First-principles data

amorphous InGaZnO4 of low density (4.75 g/cm³), O atom (neighbours Ga at 1.82 Å (which has 4 O), Zn at 1.95 Å (4 O), In at 2.08 Å (5 O); 3.28 Å from the defect) at an O vacancy (charge +1; the missing O was bonded to 2 In, 1 Ga and 1 Zn; nearest metals Ga at 2.1 Å, In at 2.1 Å, Zn at 2.6 Å, In at 2.6 Å and Zn at 3.5 Å); HSE06 on r²SCAN geometries (remark: not checked against measurements; a learned potential made the glass; this form is never the stable one in HSE06); Fermi contact coupling A_iso of ¹⁷O: -64.3 MHz; smallest-magnitude principal value of the ¹⁷O hyperfine tensor: -56.8 MHz; principal ¹⁷O hyperfine coupling constant of intermediate magnitude: -57.1 MHz; largest-magnitude principal component of the oxygen-17 hyperfine interaction: -79.0 MHz
hydroxylated α-cristobalite SiO2(101) with 4.9 single silanols per nm², etch step (*O)2SiF2 + HF(g) → (*O)SiF3 + *OH (HF breaking the Si-O back bond; once the site has reacted with 1 HF), simulation cell with a 1.63 nm² cross-section parallel to the surface; r²SCAN+rVV10; new Si–F bond length in the product: 1.57 Å; new O–H bond length in the product: 0.96 Å